SCAN run on tetragonal BaPbSr2Hf4O12 [P4/mmm, No. 123] (remark: doubtful: it includes the strain energy of another functional's geometry) finished: BaSrHf2O6–PbSrHf2O6 mixing energy (P4/mmm endmembers as reference) = -0.297 meV atom⁻¹